{"formula": "LaNiIn5", "sg": "P4/mmm", "xc": "r²SCAN", "electrons per atom (filled shells, La 5d)": 2.5, "band centre from the Fermi level (filled shells, La 5d) [eV]": -2.44, "electrons per atom (filled shells, La 4f)": 0.2, "band centre from the Fermi level (filled shells, La 4f) [eV]": -1.18, "electrons per atom (filled shells, Ni 3d)": 8.9, "band centre from the Fermi level (filled shells, Ni 3d) [eV]": -1.92}
{"formula": "LaHfNi10", "sg": "Pmmm", "xc": "r²SCAN", "electrons per atom (filled shells, Ni 3d)": 8.8, "band centre from the Fermi level (filled shells, Ni 3d) [eV]": -2.04}
{"formula": "Fr3ZnBr5", "sg": "I4/mcm", "xc": "r²SCAN+rVV10", "electrons per atom (filled shells, Zn 3d)": 10, "band centre from the valence band top (filled shells, Zn 3d) [eV]": -5.55, "electrons per atom (filled shells, Br 4p)": 5.7, "band centre from the valence band top (filled shells, Br 4p) [eV]": -1.13}
{"formula": "Y4PdGa12", "sg": "Im-3m", "xc": "r²SCAN", "electrons per atom (filled shells, Ga 4p)": 2.0, "band centre from the Fermi level (filled shells, Ga 4p) [eV]": -3.43}
{"formula": "Eu2P3N7", "sg": "P-421m", "xc": "r²SCAN", "electrons per atom (filled shells, Eu 5d)": 1.3, "band centre from the Fermi level (filled shells, Eu 5d) [eV]": -3.18, "electrons per atom (filled shells, Eu 4f)": 6.3, "band centre from the Fermi level (filled shells, Eu 4f) [eV]": -1.17, "electrons per atom (filled shells, P 3p)": 1.4, "band centre from the Fermi level (filled shells, P 3p) [eV]": -6.64}
{"formula": "Co3OF5", "sg": "Amm2", "xc": "r²SCAN+U", "electrons per atom (filled shells, Co 3d)": 7.0, "band centre from the valence band top (filled shells, Co 3d) [eV]": -3.09, "electrons per atom (filled shells, O 2p)": 5.0, "band centre from the valence band top (filled shells, O 2p) [eV]": -2.90, "electrons per atom (filled shells, F 2p)": 5.7, "band centre from the valence band top (filled shells, F 2p) [eV]": -4.52}
{"formula": "C2H8CoMoN2O4", "sg": "P21/c", "xc": "r²SCAN+rVV10", "electrons per atom (filled shells, Mo 4d)": 3.5, "band centre from the valence band top (filled shells, Mo 4d) [eV]": -5.64, "electrons per atom (filled shells, C 2p)": 2.9, "band centre from the valence band top (filled shells, C 2p) [eV]": -6.58, "electrons per atom (filled shells, O 2p)": 4.8, "band centre from the valence band top (filled shells, O 2p) [eV]": -4.15}
{"formula": "Sr2Cu3Ga4Ge", "sg": "P-4m2", "xc": "r²SCAN", "electrons per atom (filled shells, Cu 3d)": 9.7, "band centre from the Fermi level (filled shells, Cu 3d) [eV]": -3.21, "electrons per atom (filled shells, Ga 4s)": 1.4, "band centre from the Fermi level (filled shells, Ga 4s) [eV]": -6.17, "electrons per atom (filled shells, Ga 4p)": 2.5, "band centre from the Fermi level (filled shells, Ga 4p) [eV]": -2.67}
{"formula": "MgIn2GeO6", "sg": "R3", "xc": "r²SCAN", "electrons per atom (filled shells, In 5s)": 0.6, "band centre from the valence band top (filled shells, In 5s) [eV]": -4.60, "electrons per atom (filled shells, In 5p)": 0.7, "band centre from the valence band top (filled shells, In 5p) [eV]": -2.91, "electrons per atom (filled shells, Ge 4s)": 0.6, "band centre from the valence band top (filled shells, Ge 4s) [eV]": -7.03}
{"formula": "PtCrPaO6", "sg": "P-31c", "xc": "r²SCAN", "electrons per atom (filled shells, Pt 5d)": 7.6, "band centre from the valence band top (filled shells, Pt 5d) [eV]": -4.36, "electrons per atom (filled shells, Cr 3d)": 4.0, "band centre from the valence band top (filled shells, Cr 3d) [eV]": -1.91, "electrons per atom (filled shells, Pa 6d)": 1.6, "band centre from the valence band top (filled shells, Pa 6d) [eV]": -4.49}
{"formula": "Sc3PdSi2", "sg": "Pnma", "xc": "r²SCAN", "electrons per atom (filled shells, Sc 3d)": 1.8, "band centre from the Fermi level (filled shells, Sc 3d) [eV]": -1.92, "electrons per atom (filled shells, Pd 4d)": 9.2, "band centre from the Fermi level (filled shells, Pd 4d) [eV]": -4.19, "electrons per atom (filled shells, Si 3p)": 3.4, "band centre from the Fermi level (filled shells, Si 3p) [eV]": -2.51}
{"formula": "Hf3Pd3Sb4", "sg": "I-43d", "xc": "r²SCAN", "electrons per atom (filled shells, Hf 5d)": 2.9, "band centre from the valence band top (filled shells, Hf 5d) [eV]": -2.31, "electrons per atom (filled shells, Pd 4d)": 9.2, "band centre from the valence band top (filled shells, Pd 4d) [eV]": -3.92, "electrons per atom (filled shells, Sb 5s)": 1.6, "band centre from the valence band top (filled shells, Sb 5s) [eV]": -9.47}
{"formula": "Ba8Bi3SbBr4", "sg": "R-3m", "xc": "r²SCAN+rVV10", "electrons per atom (filled shells, Ba 5p)": 6.0, "band centre from the valence band top (filled shells, Ba 5p) [eV]": -13.48, "electrons per atom (filled shells, Bi 6s)": 1.8, "band centre from the valence band top (filled shells, Bi 6s) [eV]": -9.03, "electrons per atom (filled shells, Bi 6p)": 5.0, "band centre from the valence band top (filled shells, Bi 6p) [eV]": -0.51}
{"formula": "Ca4H6O", "sg": "P42/nmc", "xc": "r²SCAN", "electrons per atom (filled shells, O 2p)": 5.4, "band centre from the valence band top (filled shells, O 2p) [eV]": -1.36, "electrons per atom (filled shells, H 1s)": 1.6, "band centre from the valence band top (filled shells, H 1s) [eV]": -1.23}
{"formula": "Co5PdSe8", "sg": "F-43m", "xc": "r²SCAN", "electrons per atom (filled shells, Co 3d)": 7.7, "band centre from the Fermi level (filled shells, Co 3d) [eV]": -1.85, "electrons per atom (filled shells, Pd 4d)": 9.1, "band centre from the Fermi level (filled shells, Pd 4d) [eV]": -2.80, "electrons per atom (filled shells, Se 4p)": 4.4, "band centre from the Fermi level (filled shells, Se 4p) [eV]": -3.87}
{"formula": "RbKPaCl6", "sg": "P-31c", "xc": "r²SCAN+rVV10", "electrons per atom (filled shells, Rb 4p)": 6.0, "band centre from the valence band top (filled shells, Rb 4p) [eV]": -11.26, "electrons per atom (filled shells, K 3p)": 6.0, "band centre from the valence band top (filled shells, K 3p) [eV]": -13.98, "electrons per atom (filled shells, Pa 6d)": 2.1, "electrons per atom (filled shells, Pa 5f)": 1.8}
{"formula": "La3Co2Ga2", "sg": "Immm", "xc": "r²SCAN", "electrons per atom (filled shells, La 5d)": 2.2, "band centre from the Fermi level (filled shells, La 5d) [eV]": -1.75, "electrons per atom (filled shells, La 4f)": 0.2, "band centre from the Fermi level (filled shells, La 4f) [eV]": -1.20, "electrons per atom (filled shells, Co 3d)": 7.8, "band centre from the Fermi level (filled shells, Co 3d) [eV]": -1.87}
{"formula": "Eu(SH)Br", "sg": "P63mc", "xc": "r²SCAN+rVV10", "electrons per atom (filled shells, Eu 5d)": 1.2, "electrons per atom (filled shells, Eu 4f)": 7.0, "band centre from the valence band top (filled shells, Eu 4f) [eV]": -0.13, "electrons per atom (filled shells, H 1s)": 0.5, "band centre from the valence band top (filled shells, H 1s) [eV]": -7.24, "electrons per atom (filled shells, S 3p)": 4.6}
{"formula": "C15H10BrClO3S", "sg": "P-1", "xc": "r²SCAN+rVV10", "electrons per atom (filled shells, C 2p)": 2.7, "band centre from the valence band top (filled shells, C 2p) [eV]": -4.90, "electrons per atom (filled shells, H 1s)": 0.7, "band centre from the valence band top (filled shells, H 1s) [eV]": -5.70, "electrons per atom (filled shells, O 2p)": 4.6, "band centre from the valence band top (filled shells, O 2p) [eV]": -4.09}
{"formula": "YSc4Mg2", "sg": "Cmmm", "xc": "r²SCAN", "electrons per atom (filled shells, Y 4d)": 2.4, "band centre from the Fermi level (filled shells, Y 4d) [eV]": -0.96, "electrons per atom (filled shells, Sc 3d)": 1.9, "band centre from the Fermi level (filled shells, Sc 3d) [eV]": -0.85}
{"formula": "WNiSi", "sg": "Pnma", "xc": "r²SCAN", "electrons per atom (filled shells, W 5d)": 5.2, "band centre from the Fermi level (filled shells, W 5d) [eV]": -3.39, "electrons per atom (filled shells, Ni 3d)": 8.9, "band centre from the Fermi level (filled shells, Ni 3d) [eV]": -2.86, "electrons per atom (filled shells, Si 3p)": 3.0, "band centre from the Fermi level (filled shells, Si 3p) [eV]": -5.00}
{"formula": "Fe2Rh3", "sg": "I4/mmm", "xc": "r²SCAN", "electrons per atom (filled shells, Fe 3d)": 6.4, "band centre from the Fermi level (filled shells, Fe 3d) [eV]": -3.85, "electrons per atom (filled shells, Rh 4d)": 8.3, "band centre from the Fermi level (filled shells, Rh 4d) [eV]": -2.89}
{"formula": "ScAg2In", "sg": "P63/mmc", "xc": "r²SCAN", "electrons per atom (filled shells, In 5p)": 2.7, "band centre from the Fermi level (filled shells, In 5p) [eV]": -2.65}
{"formula": "LaScAu", "sg": "P4/nmm", "xc": "r²SCAN", "electrons per atom (filled shells, Au 5d)": 9.5, "band centre from the Fermi level (filled shells, Au 5d) [eV]": -5.14}
{"formula": "Pd4Cu3Te", "sg": "Fmmm", "xc": "r²SCAN", "electrons per atom (filled shells, Pd 4d)": 9.4, "band centre from the Fermi level (filled shells, Pd 4d) [eV]": -3.11, "electrons per atom (filled shells, Cu 3d)": 9.8, "band centre from the Fermi level (filled shells, Cu 3d) [eV]": -2.35, "electrons per atom (filled shells, Te 5s)": 1.7, "band centre from the Fermi level (filled shells, Te 5s) [eV]": -12.86}
{"formula": "NbVSnC", "sg": "P-3m1", "xc": "r²SCAN", "electrons per atom (filled shells, Nb 4d)": 4.2, "band centre from the Fermi level (filled shells, Nb 4d) [eV]": -3.36, "electrons per atom (filled shells, V 3d)": 3.9, "band centre from the Fermi level (filled shells, V 3d) [eV]": -2.51, "electrons per atom (filled shells, Sn 5s)": 1.4, "band centre from the Fermi level (filled shells, Sn 5s) [eV]": -7.92}
{"formula": "C10H10CdCl2N2S2", "sg": "C2/c", "xc": "r²SCAN+rVV10", "electrons per atom (filled shells, C 2p)": 2.7, "band centre from the valence band top (filled shells, C 2p) [eV]": -5.36, "electrons per atom (filled shells, S 3p)": 4.5, "band centre from the valence band top (filled shells, S 3p) [eV]": -1.81, "electrons per atom (filled shells, Cl 3p)": 5.7, "band centre from the valence band top (filled shells, Cl 3p) [eV]": -1.75}
{"formula": "La2YPd4Ge3", "sg": "P-4m2", "xc": "r²SCAN", "electrons per atom (filled shells, La 5d)": 2.0, "band centre from the Fermi level (filled shells, La 5d) [eV]": -2.33, "electrons per atom (filled shells, La 4f)": 0.2, "band centre from the Fermi level (filled shells, La 4f) [eV]": -1.94, "electrons per atom (filled shells, Y 4d)": 2.0, "band centre from the Fermi level (filled shells, Y 4d) [eV]": -2.49}
{"formula": "NaInGe2O6", "sg": "C2/c", "xc": "r²SCAN", "electrons per atom (filled shells, In 5s)": 0.5, "band centre from the valence band top (filled shells, In 5s) [eV]": -5.09, "electrons per atom (filled shells, In 5p)": 0.7, "band centre from the valence band top (filled shells, In 5p) [eV]": -3.38, "electrons per atom (filled shells, Ge 4s)": 0.6, "band centre from the valence band top (filled shells, Ge 4s) [eV]": -7.18}
{"formula": "CsRb2InP2", "sg": "Ibam", "xc": "r²SCAN+rVV10", "electrons per atom (filled shells, In 5p)": 1.8, "electrons per atom (filled shells, P 3p)": 4.4, "band centre from the valence band top (filled shells, P 3p) [eV]": -1.09}
{"formula": "BaPb2MnBr8", "sg": "P2/m", "xc": "r²SCAN+U+rVV10", "electrons per atom (filled shells, Ba 5p)": 6.0, "band centre from the valence band top (filled shells, Ba 5p) [eV]": -11.76, "electrons per atom (filled shells, Pb 6s)": 2.0, "band centre from the valence band top (filled shells, Pb 6s) [eV]": -6.58, "electrons per atom (filled shells, Pb 6p)": 1.3, "electrons per atom (filled shells, Mn 3d)": 5.2}
{"formula": "LaPoF", "sg": "P63/mmc", "xc": "r²SCAN", "electrons per atom (filled shells, La 5d)": 1.3, "band centre from the valence band top (filled shells, La 5d) [eV]": -2.96, "electrons per atom (filled shells, La 4f)": 0.2, "band centre from the valence band top (filled shells, La 4f) [eV]": -2.42, "electrons per atom (filled shells, Po 6p)": 4.5, "band centre from the valence band top (filled shells, Po 6p) [eV]": -1.78}